DFT results

formula  symmetry  system  experimental value  functional  a [Å]  c-axis lattice parameter [Å]
WSe2  P63/mmc  under -3% of biaxial strain in the (0001) plane  unstrained WSe2 (hexagonal, P63/mmc): a = 3.29, c = 12.95 Å  PBE+D3(BJ)  3.182  12.94